Simulation summary

[AM05] LaLuAl₂O₆ (space group #155): conduction-band effective mass = 1.79 mₑ
[PBE+D3(BJ)] gray As (space group #166), -1.2% [11̄00] uniaxial strain (remark: without LO-TO splitting): highest Γ-point phonon frequency = 241 cm^-1 [expt.: unstrained As (R-3m): highest zone-centre phonon = 257 cm⁻¹ (A1g mode, crystalline arsenic, Raman)]
[SevenNet-l3i5 (machine-learned potential)] Fe₂RuZn (space group #225) (remark: without LO-TO splitting): highest Γ-point phonon frequency = 187 cm^-1
[DFT (PBEsol)] InAlAsSb (space group #156), -0.5% [112̄0] uniaxial strain: unit-cell parameter a = 4.295 Å, unit-cell parameter c = 7.142 Å, theoretical density = 4.942 g cm⁻³, mean distance to the closest neighbouring atom = 2.608 Å, minimum distance from Al to its nearest neighbors = 2.563 Å, distance from Al to its farthest first-shell neighbor = 2.667 Å